DFT results

| Compound | Space group | Method | Remark | Result |
|---|---|---|---|---|
| Pd2PtSn4 | C2/m | r2SCAN | - | D_calc 10.14 g/cm³; mean nearest-neighbour distance 2.706 Å; lattice constant a 12.76 Å; lattice constant b 4.213 Å; c-axis lattice parameter 5.538 Å; conventional unit-cell parameter β 103.7 deg |
| ordered Sn₀.₂₅Si₀.₇₅O₂ | P2/m, No. 10 | r2SCAN | without LO-TO splitting | highest optical phonon frequency at Γ 945 1/cm |
| HgLi₂SiS₂Se₂ | C2, No. 5 | rev-vdW-DF2 | - | E_f -0.8 eV/atom |
| Hf₄PtPd intermetallic | P4/mmm, No. 123 | r2SCAN | - | electronic DOS in a window of about ±0.2 eV centered on the Fermi energy 0.536 states/eV per atom |